Computed values

compound & symmetry & theory & bulk modulus [GPa] \\
\hline
SnGeSi10 & Cm & PET-OMat-S (machine-learned potential) & 76 \\